DFT results

* WPO$_{5}$ in C2/c, No. 15: MS-B86bl N(E) within ~0.4 eV of E$_{F}$ 0.404 states/eV per atom
* Pt3Si in Pnma, Al substituting for Si, 1 in 8: HSE03 N(E) within ~0.4 eV of E$_{F}$ 0.237 states/eV per atom
* MgLaIr$_{2}$Ge$_{2}$ in P$\bar{3}$m1, No. 164: hybrid DFT (HSE06) N(E) within ~0.4 eV of E$_{F}$ 0.365 states/eV per atom
* BaCuAs in P6$_{3}$/mmc, No. 194, neutral As antisite on the Cu site, simulation box of 24 atoms: r2SCAN+SOC N(E) within ~0.4 eV of E$_{F}$ 0.163 states/eV per atom
* Cu$_{2}$ZnGaTe$_{4}$ in I$\bar{4}$2m, No. 121, In-for-Zn substitution, site fraction 1/4: r2SCAN+rVV10 N(E) within ~0.4 eV of E$_{F}$ 0.375 states/eV per atom
* WCoRh in Imm2: DFT (PBEsol) N(E) within ~0.4 eV of E$_{F}$ 1.137 states/eV per atom, spin polarization near the Fermi level -19.61 %, largest atomic spin magnetic moment 0.604 μB
* MoIr6Rh in P-6m2, neutral Rh-on-Ir antisite (site 1 of 2), 24-atom cell: HSE12s N(E) within ~0.4 eV of E$_{F}$ 0.820 states/eV per atom
* ScTiCu4Al2 in P4/mmm, neutral Cu vacancy, 32-atom cell: DFT (PBEsol) N(E) within ~0.4 eV of E$_{F}$ 0.369 states/eV per atom
* SrAgO$_{2}$ in P4/mmm, No. 123, neutral Sr vacancy defect, simulation box of 32 atoms: hybrid DFT (HSE06) N(E) within ~0.4 eV of E$_{F}$ 0.172 states/eV per atom
* Ta4MnNb5Ni2 in C2/m: DFT (PBEsol) N(E) within ~0.4 eV of E$_{F}$ 1.079 states/eV per atom, arithmetic mean of the Voigt and Reuss shear moduli 68.20 GPa, Young's modulus E in the Hill approximation 184.2 GPa, ω$_{max}$(Γ) of the simulation cell 352.1 cm-1, mixing energy relative to Ta$_{2}$Nb$_{3}$Ni and Ta$_{2}$Mn$_{3}$Ni in the R$\bar{3}$m structure 23.79 meV per atom, ν$_{H}$ 0.350
* ZrV$_{2}$SnSe$_{8}$ in P2/m, No. 10, Ta-for-vanadium substitution (site 1 of 2), site fraction 1/4: DFT-LDA N(E) within ~0.4 eV of E$_{F}$ 0.551 states/eV per atom, spin polarization near the Fermi level 47.22 %, M$_{tot}$ per cell 3.53 μB, largest atomic spin magnetic moment 1.738 μB
* Nb$_{3}$V$_{8}$Ru in R3m, No. 160, Ta-for-Nb substitution (next to 3 Nb, 1 Ru and 12 V), 16.7% Ta doping: hybrid DFT (HSE06) N(E) within ~0.4 eV of E$_{F}$ 0.468 states/eV per atom
* NaBaTa$_{2}$O$_{6}$ in Cmmm, No. 65, neutral O vacancy defect (site 2 of 2), simulation box of 30 atoms: HISS N(E) within ~0.4 eV of E$_{F}$ 0.186 states/eV per atom
* Ni$_{2}$AuSe$_{3}$ in P$\bar{3}$m1, No. 164, Pd-for-Ni substitution (6-fold site), site fraction 1/12: SG4 N(E) within ~0.4 eV of E$_{F}$ 0.391 states/eV per atom
* La3Pd2Si2N3 in I4/mmm, Al substituting for Si, 1 in 10: DFT (PBEsol) N(E) within ~0.4 eV of E$_{F}$ 0.333 states/eV per atom
* LaPt$_{4}$Zn$_{6}$ in P$\bar{6}$m2, No. 187, neutral Pt vacancy defect (10-fold site), simulation box of 33 atoms: optB88-vdW N(E) within ~0.4 eV of E$_{F}$ 0.373 states/eV per atom
* Mg$_{2}$ScZn in P4mm, No. 99, Cd-for-Zn substitution, site fraction 1/8: DFT (r2SCAN) N(E) within ~0.4 eV of E$_{F}$ 0.634 states/eV per atom
* AuCu$_{6}$Sn$_{5}$ in P$\bar{6}$m2, No. 187, neutral interstitial Sn, simulation box of 36 atoms: hybrid DFT (HSE06) N(E) within ~0.4 eV of E$_{F}$ 0.279 states/eV per atom
* Rh$_{4}$Pt$_{5}$ in I4/mmm, No. 139: DFT-LDA N(E) within ~0.4 eV of E$_{F}$ 1.558 states/eV per atom
* Zr$_{4}$InC$_{2}$Se in P$\bar{6}$m2, No. 187: HSEsol N(E) within ~0.4 eV of E$_{F}$ 0.188 states/eV per atom
* Ti4CoNiAl5 in Pm: DFT (r2SCAN) N(E) within ~0.4 eV of E$_{F}$ 0.553 states/eV per atom, arithmetic mean of the Voigt and Reuss shear moduli 79.25 GPa, Young's modulus E in the Hill approximation 196.3 GPa, mixing energy relative to Ti$_{4}$Co$_{2}$Al$_{5}$ and Ti$_{4}$Ni$_{2}$Al$_{5}$ in the P2/m structure -2.990 meV per atom, ν$_{H}$ 0.238, polycrystalline longitudinal elastic wave velocity v$_{l}$ 7.257 km/s
* La2Pd4Ga3Al in P-4m2: DFT (PBEsol) N(E) within ~0.4 eV of E$_{F}$ 0.694 states/eV per atom
* MgMnAu$_{2}$ in P4/mmm, No. 123, Zn-for-Mn substitution, site fraction 1/8: GAM N(E) within ~0.4 eV of E$_{F}$ 0.375 states/eV per atom, spin polarization near the Fermi level -27.56 %, M$_{tot}$ per cell 30.46 μB, largest atomic spin magnetic moment 4.095 μB
* ZrTi3N2 in Amm2: BEEF-vdW N(E) within ~0.4 eV of E$_{F}$ 0.552 states/eV per atom